First-principles data

Task: estimate the TASK result for a neutral Al vacancy (site 2 of 4) in GaAl7N8 in Fmm2 (48-atom cell) (remark: doubtful: the moment doesn't fit the electron count, so bands are partly filled on this k-mesh).
Answer: calculated max. energy gap near E_F 4.000 eV and calculated E_gap (HOMO-LUMO) 0.000 eV

Q: What does r²SCAN give for In(Ti) in B2 TiRu in #221 (substituted fraction x = 1/16)?
A: The a is 3.076 Å, the average nearest-neighbor distance at the 8-coordinate dopant site is 2.732 Å and the relative change in volume per atom is 0.877 %.

Q: What does r2SCAN+D3(BJ) give for InAlTe2S in Cm (remark: doubtful)?
A: The effective mass of electrons is 0.25 m₀.

Task: estimate the GGA-PBEsol result for a (100)-oriented surface of orthorhombic CaAuIn in #62 (10.9 Å thin film).
Answer: work function 2.80 eV

Q: What does HSE give for Au(Al) in monoclinic Ti3AlC in #12 (substituted fraction x = 1/7)?
A: The density of states N(E) averaged over approximately E_F ± 0.4 eV is 0.438 states/eV per atom.

Q: What does GGA-PBEsol give for a (100)-oriented surface of orthorhombic Rb3AuSn4 in #59 (7.1 Å thin film)?
A: The surface energy γ is 0.22 J/m^2.

Task: estimate the HSEsol result for MgCdSe2 in Pmc21.
Answer: calculated max. energy gap near E_F 2.394 eV and calculated E_gap (HOMO-LUMO) 2.394 eV

Task: estimate the r²SCAN result for monoclinic Zr3W3C5 in #8.
Answer: enthalpy of formation -0.55 eV atom⁻¹